formula & space group & case & theory & P vibrational energy ħω (lowest of three modes, frozen host lattice) [meV] & P vibrational energy ħω (middle of three modes, frozen host lattice) [meV] & highest P vibrational frequency ħω in the rigid-lattice approximation [meV] \\
\hline
Ni & Fm-3m & P trapped at a vacancy, ferromagnetic, P next to 12 Ni & RPBE & 20 & 20 & 20 \\